Computed values

We ran r2SCAN on Ni9Se8 (Fm-3m) and found that its saturation magnetisation μ_0M_s is 0.16 T and its spin polarisation P(EF) is 35 %.
We ran r2SCAN + spin-orbit coupling on OsGa3 (P42/mnm) and found that its spin splitting of the valence band is 0.00 meV, its α (VB spin splitting) is 0.00 eV Å, its conduction-band spin splitting is 0.00 meV and its spin-splitting coefficient α for conduction electrons is 0.00 eV Å.
When In3Ir2Ca (Cmcm) is calculated with r2SCAN, the formation energy per atom is -0.40 eV/atom.
When SrLa2Rh4As4 (Pmmm) is calculated with r2SCAN, the interband ε2 at 0.5 eV is 42, the interband ε2 at 0.75 eV is 26, the interband ε2 at 1 eV is 19, the interband ε2 at 1.25 eV is 23, the interband ε2 at 1.5 eV is 22 and the interband ε2 at 2 eV is 16.
When Y3PO3 (C2/m) is calculated with r2SCAN, the formation energy per atom is -3.20 eV/atom.
When AlInHfSc (P4mm) is calculated with r2SCAN, the average imaginary part of the interband relative permittivity (800–2500 nm) is 30.
We ran r2SCAN on PtPd4Sc5 (P4/mmm) and found that its elastic constant C11 is 175 GPa, its elastic constant C12 is 104 GPa, its elastic constant C13 is 102 GPa, its elastic constant C33 is 176 GPa, its elastic constant C44 is 45.9 GPa and its elastic constant C66 is 46.6 GPa.
We ran r2SCAN on PtRuFeTa (Pmmm) and found that its plasma frequency is 4.70 eV, its rms electron group velocity at EF is 5.28 ×10⁵ m/s, its product of resistivity and mean free path is 13.0 ×10⁻¹⁶ Ω m², its smallest principal plasma frequency is 4.49 eV, its Drude plasma energy (maximum over directions) is 4.82 eV and its resistivity–mean free path product along the best axis is 12.7 ×10⁻¹⁶ Ω m².